Compound; Space group; Case; Functional; Remark; Result
Ti2Pd5; C2/c; -; DFT (r2SCAN); -; shortest distance between two atoms 2.605 Å
monoclinic In3GaSeS3; Pm, monoclinic; neutral In vacancy (next to 1 In, 2 S and 1 Se), 32-atom supercell, referenced to the pure elements; r²SCAN+D3(BJ)-ATM; doubtful: it relaxed to a cell whose proportions differ from the given one's by over 8%; formation energy 3.9 eV
monoclinic CaZrAs2O8; C2/m, monoclinic; -; DFT (r2SCAN); -; volume 14 Å³ per atom
Ti2Pd3Au4; C2/m; -; mBEEF; -; calculated band gap 0.0 eV
cubic WIr3; Pm-3m, cubic; neutral O in an interstitial position, supercell of 32 atoms, under tungsten-rich conditions; r²SCAN+rVV10; doubtful: it includes the strain energy of another functional's geometry; formation energy 2.0 eV
CsTlO2; C2/m; -; mBJ; -; electron effective mass 0.39 electron masses
monoclinic HfTiTe4; P2/m, monoclinic; sheet, 1L; PBEsol+DMFT; -; calculated band gap 0.0 eV
(0 0 1) orthorhombic YNiIn2 surface; Cmcm, orthorhombic; 3.6-Å-thick slab; DFT (LDA); -; work function 4.2 eV
monoclinic TaW2MoSi8; C2/m, monoclinic; neutral Ta on the W site, 36-atom simulation cell; r²SCAN+SOC; -; density of states within about 0.4 eV of the Fermi level 0.208 states/eV per atom
Sc2SiSe; R-3m; -; r²SCAN+SOC; -; formation energy -1.3 eV per atom
rhombohedral SrMg2Zn2In2; R-3m, rhombohedral; -; DFT (r2SCAN); -; density of states within about 0.2 eV of the Fermi level 0.266 states/eV per atom
stannite-type Cu2HgSnTe4; -; Ru substitutional on Cu, substituted fraction x = 1/8; DFT-PBEsol; doubtful; substitution energy 1.6 eV